First-principles data

According to PET-OMat-S (machine-learned potential), Hg2ZnSe2Te [Immm] (remark: without LO-TO splitting) has a highest optical phonon frequency at Γ of 126 cm⁻¹.